First-principles data

## the aqueous cleavage of the Sn-O bond of Sn(OH)3-OSn(OH)3 (a cluster model of SnO2) by oxalic acid, 3 further explicit waters, etchant at 1 mol/L, a path on which the metal first binds the new group
LC-ωPBE-D3(BJ)/SMD//B3LYP-D4 results
remark: this method missed its lab check; the change with temperature is unreliable; rough, as its top isn't a saddle; the metal has fewer neighbors than in many solids, so may react far more easily than its film; the metal may hold too few waters; ωB97M-V's barriers on metals are below measured ones; forms with a further bridge, which can be much lower, were left out
log10 of the Eyring rate per bond in s⁻¹ (80 °C, 1 mol/L of etchant): 3.9